crystal; symmetry; method; result; measured
ordered Ga0.5Al0.5N; P3m1; r²SCAN; "D_calc 4.75 g/cm^3; decomposition energy ΔE_d (compound minus competing phases) 9 meV per atom; cohesive energy (E_coh) 5.13 eV atom⁻¹"; -
Rb5DyO4; Pmmn; r²SCAN; "D_calc 4.32 g/cm^3; decomposition energy ΔE_d (compound minus competing phases) 4 meV per atom"; -
RhCu7; Fm-3m; r²SCAN; "D_calc 9.62 g/cm^3; decomposition energy ΔE_d (compound minus competing phases) 2 meV per atom; cohesive energy (E_coh) 4.09 eV atom⁻¹; electronic DOS g(E_F) 0.46 per eV per atom"; -
NbTeS; R3m; r2SCAN+rVV10; "D_calc 6.00 g/cm^3; decomposition energy ΔE_d (compound minus competing phases) 79 meV per atom; cohesive energy (E_coh) 4.99 eV atom⁻¹; electronic DOS g(E_F) 0.50 per eV per atom"; -
gamma-Bi2MoO6; -; r²SCAN; "D_calc 8.07 g/cm^3; decomposition energy ΔE_d (compound minus competing phases) -18 meV per atom; cohesive energy (E_coh) 4.77 eV atom⁻¹"; density 8.26 g/cm³ (γ, koechlinite, pycnometry)
La2TiN3; Immm; r²SCAN; "D_calc 6.43 g/cm^3; decomposition energy ΔE_d (compound minus competing phases) 115 meV per atom; cohesive energy (E_coh) 6.04 eV atom⁻¹"; -
Mn3WO6; R3; r2SCAN+U+rVV10; "D_calc 6.48 g/cm^3; decomposition energy ΔE_d (compound minus competing phases) 11 meV per atom"; -
RbInTe; P63mc; r2SCAN+rVV10; "D_calc 4.51 g/cm^3; decomposition energy ΔE_d (compound minus competing phases) 130 meV per atom; cohesive energy (E_coh) 2.70 eV atom⁻¹"; -